According to r2SCAN+rVV10, CsVPS5 (P-1, triclinic) has an onset of opposite-spin states below the top of the valence band of 0.88 eV and a spin splitting between the conduction band edges of 0.76 eV.
According to DFT-r2SCAN, Ba3ScAl2O8 (C2/m, monoclinic) has an onset of opposite-spin states below the top of the valence band of 0.02 eV and a spin splitting between the conduction band edges of 3.56 eV.
According to r2SCAN+rVV10, Hg3PuO2F6 (Cmmm, orthorhombic) has an onset of opposite-spin states below the top of the valence band of 0.00 eV and a spin splitting between the conduction band edges of 0.03 eV.
At the DFT-r2SCAN level, AgPtF6 (P-1, triclinic) shows an onset of opposite-spin states below the top of the valence band of 0.14 eV and a spin splitting between the conduction band edges of 2.33 eV.
According to r2SCAN+U, Sr3Cr2O8 (P-1, triclinic) has an onset of opposite-spin states below the top of the valence band of 2.28 eV and a spin splitting between the conduction band edges of 0.87 eV.
According to DFT-r2SCAN, Gd3Bi5O12 (I-43m, cubic) has an onset of opposite-spin states below the top of the valence band of 0.04 eV and a spin splitting between the conduction band edges of 0.01 eV.
According to r2SCAN+U, PbVWO6 (C2, monoclinic) has an onset of opposite-spin states below the top of the valence band of 0.28 eV and a spin splitting between the conduction band edges of 0.63 eV.
According to r2SCAN+U, K2BaUI8 (P2/m, monoclinic) has an onset of opposite-spin states below the top of the valence band of 0.01 eV and a spin splitting between the conduction band edges of 1.18 eV.
According to r2SCAN+rVV10, K3LiU3S8 (R-3m) has an onset of opposite-spin states below the top of the valence band of 1.39 eV and a spin splitting between the conduction band edges of 0.89 eV.
According to r2SCAN+U, K6CoF8 (R-3m, rhombohedral) has an onset of opposite-spin states below the top of the valence band of 0.89 eV and a spin splitting between the conduction band edges of 0.07 eV.
According to r2SCAN+U, Sr2CoF6 (P21/c, monoclinic) has an onset of opposite-spin states below the top of the valence band of 0.59 eV and a spin splitting between the conduction band edges of 1.24 eV.
According to r2SCAN+U, NaMgVCl6 (P-31c) has an onset of opposite-spin states below the top of the valence band of 0.93 eV and a spin splitting between the conduction band edges of 1.24 eV.
According to r2SCAN+U, Rb2UIBr5 (Cm, monoclinic) has an onset of opposite-spin states below the top of the valence band of 0.58 eV and a spin splitting between the conduction band edges of 1.04 eV.
According to r2SCAN+U, DyMnO3 (P63cm) has an onset of opposite-spin states below the top of the valence band of 0.45 eV and a spin splitting between the conduction band edges of 0.61 eV.
At the DFT-r2SCAN level, GdAsO3 (P21/c, monoclinic) shows an onset of opposite-spin states below the top of the valence band of 0.05 eV and a spin splitting between the conduction band edges of 0.21 eV.
According to r2SCAN+U, CsCdPuCl6 (Imma, orthorhombic) has an onset of opposite-spin states below the top of the valence band of 1.45 eV and a spin splitting between the conduction band edges of 1.06 eV.
According to r2SCAN+rVV10, C6H18Cl4CoN2 (P-1, triclinic) has an onset of opposite-spin states below the top of the valence band of 0.84 eV and a spin splitting between the conduction band edges of 2.18 eV.
At the r2SCAN+U level, Cs2KTiF6 (Immm, orthorhombic) shows an onset of opposite-spin states below the top of the valence band of 4.63 eV and a spin splitting between the conduction band edges of 0.64 eV.
At the r2SCAN+U level, CsZn2PuBr8 (R-3) shows an onset of opposite-spin states below the top of the valence band of 0.03 eV and a spin splitting between the conduction band edges of 1.68 eV.
At the r2SCAN+rVV10 level, CsPbRuBr6 (C2, monoclinic) shows an onset of opposite-spin states below the top of the valence band of 0.25 eV and a spin splitting between the conduction band edges of 1.01 eV.
According to r2SCAN+U, TlUV2O8 (P-3m1) has an onset of opposite-spin states below the top of the valence band of 1.04 eV and a spin splitting between the conduction band edges of 0.27 eV.
According to r2SCAN+rVV10, Cs2CoCrS4 (Fddd) has an onset of opposite-spin states below the top of the valence band of 0.78 eV and a spin splitting between the conduction band edges of 1.16 eV.
At the r2SCAN+U level, ZnCoFe4O8 (R3m, rhombohedral) shows an onset of opposite-spin states below the top of the valence band of 0.54 eV and a spin splitting between the conduction band edges of 0.37 eV.
At the r2SCAN+U level, K2NaMnF6 (I4/mmm, tetragonal) shows an onset of opposite-spin states below the top of the valence band of 2.30 eV and a spin splitting between the conduction band edges of 2.05 eV.
At the r2SCAN+U level, RbCrV2O7 (P2/c, monoclinic) shows an onset of opposite-spin states below the top of the valence band of 1.10 eV and a spin splitting between the conduction band edges of 0.01 eV.
According to DFT-r2SCAN, Ce3ZnAlS7 (P63, hexagonal) has an onset of opposite-spin states below the top of the valence band of 1.27 eV and a spin splitting between the conduction band edges of 0.55 eV.
According to r2SCAN+U, Co4InO8 (Cm, monoclinic) has an onset of opposite-spin states below the top of the valence band of 0.01 eV and a spin splitting between the conduction band edges of 0.60 eV.
At the r2SCAN+U+rVV10 level, RbMoH2Cl8 (P-1, triclinic) shows an onset of opposite-spin states below the top of the valence band of 0.48 eV and a spin splitting between the conduction band edges of 0.79 eV.
At the r2SCAN+rVV10 level, Cs2KAmCl6 (Fm-3m, cubic) shows an onset of opposite-spin states below the top of the valence band of 1.81 eV and a spin splitting between the conduction band edges of 2.56 eV.
According to r2SCAN+U, Pb3Mn5V2O16 (P-3m1) has an onset of opposite-spin states below the top of the valence band of 1.40 eV and a spin splitting between the conduction band edges of 0.65 eV.
According to r2SCAN+U, MgMn2(PO4)2F2 (P1, triclinic) has an onset of opposite-spin states below the top of the valence band of 0.68 eV and a spin splitting between the conduction band edges of 2.04 eV.
At the r2SCAN+U level, Li2CaNpF8 (C2, monoclinic) shows an onset of opposite-spin states below the top of the valence band of 2.08 eV and a spin splitting between the conduction band edges of 0.90 eV.